DFT results

SevenNet-0 (machine-learned potential) run on Mn₂CoPd₉ [I4/mmm], I4/mmm-type order, 67% pairs of dissimilar atoms finished: B0 = 118 GPa